Calculated properties

| crystal | symmetry | method | average high-frequency dielectric constant | n_∞ (orientational average) | measured |
|---|---|---|---|---|---|
| KICl | P1, no. 1 | PBEsol | 3.323 | 1.823 | - |
| KHO | P2₁, no. 4 | r2SCAN+D3(BJ) | 2.366 | 1.538 | KHO (orthorhombic): refractive index = 1.497 (at 589 nm, greatest principal value) |